Computed values

DFT-r2SCAN run on tetragonal Fr4TlBr5(100) (No. 79), d_slab = 11.3 Å finished: E_vac − E_VBM = 5.52 eV
DFT-PBEsol run on Ca2MnBr6, S substituting for Br (next to 2 Ca and 1 Mn) in a sheet, 1 in 18 (remark: doubtful) finished: E_vac − E_VBM = 6.18 eV
HISS run on SrGeF6 (Fm-3m), (001) surface, 12.6 Å film finished: E_vac − E_VBM = 11.39 eV
DFT-PBEsol run on PbSnSTe (P21/m), (010) surface, 6.5 Å film finished: E_vac − E_VBM = 4.39 eV
DFT-HSE06 run on tetragonal SrGaAlSe4(101) (No. 125), d_slab = 4.8 Å finished: E_vac − E_VBM = 6.22 eV
DFT-HSE06 run on Zr2TiGeO8 (Cmmm), (010) surface, 10.0 Å film finished: E_vac − E_VBM = 7.73 eV
HSE12s run on RbCl3 (P-1), (100) surface, 5.5 Å film finished: E_vac − E_VBM = 8.06 eV
DFT-HSE06 run on orthorhombic MgZn2S2Se(100) (No. 44), d_slab = 7.8 Å finished: E_vac − E_VBM = 6.63 eV
DFT (LDA) run on Hf2ZrS4Se2 (C2), sheet, 1 layer finished: E_vac − E_VBM = 6.23 eV
DFT-HSE06 run on orthorhombic BaCu2HfSe4(001) (No. 23), d_slab = 12.7 Å finished: E_vac − E_VBM = 5.76 eV
DFT-PBEsol run on rhombohedral Mg2HgZn2Se5(11-20) (No. 160), d_slab = 4.1 Å finished: E_vac − E_VBM = 5.88 eV
DFT-HSE06 run on VCdI4, neutral Cd vacancy in a sheet, 36-atom cell (remark: doubtful) finished: E_vac − E_VBM = 6.12 eV